Within rev-vdW-DF2, a lone sodium adatom on otherwise adsorbate-free β-Mo2N(001) is found to have a d_min(adatom–Mo) at the lowest-energy adsorption site of 3.32 Å, an elevation above the unadsorbed surface's outermost atom at the energetically lowest site of 2.27 Å, a Bader charge in the most favourable adsorption site of 0.66 e and an adatom local spin magnetic moment, magnitude, by Hirshfeld analysis at the energetically most favourable site of 0.00 Bohr magnetons.
a single W adatom on Mo(110) with Au in a quarter of its top layer was studied in r²SCAN+rVV10 (remark: the adatom is metastable, as it's lower once it enters or rearranges the surface; the added element's arrangement is assumed), where its d_min(adatom–Mo) at the lowest-energy adsorption site equals 2.37 Å, its elevation above the unadsorbed surface's outermost atom at the energetically lowest site equals 1.41 Å, its Bader charge in the most favourable adsorption site equals 0.01 e and its adatom local spin magnetic moment, magnitude, by Hirshfeld analysis at the energetically most favourable site equals 0.00 Bohr magnetons.